a single Cl adatom on monolayer 1T-HfS2 / r²SCAN+rVV10 (remark: not checked against measurements) / E_ads (vs. isolated atom, negative = bound): -0.749 eV
one adsorbed zinc atom on a dimerized Ge(100)-(2×1) surface whose dimer atoms each carry a single hydrogen atom / r²SCAN+rVV10 (remark: this method missed its lab check on metal adatoms) / E_ads (vs. isolated atom, negative = bound): -0.300 eV
a single Na adatom on Pt(100) / r²SCAN+rVV10 (remark: this method missed its lab check on metal adatoms) / E_ads (vs. isolated atom, negative = bound): -3.344 eV
a single Sb adatom on Si(100)-(2×1), with one H on each dimer atom / HSE06+D3(BJ)//r²SCAN+rVV10 (remark: not checked against measurements) / E_ads (vs. isolated atom, negative = bound): -2.299 eV